molybdenum disulphide, Mo primary knock-on atom (PKA), 2H, PKA with 6 S neighbours, 150 atoms, T = 0 K, r2SCAN+rVV10 lattice, direction [-1 0.5 0.5 0.29], 24° from the closest bond vector, passing 1.0 Å from the S atom 2.2 Å ahead / r²SCAN molecular dynamics (remark: not checked against measurements) / threshold displacement energy (for any lasting damage): 19.7 eV / threshold displacement energy (for a Frenkel pair, not necessarily of the struck atom): 19.7 eV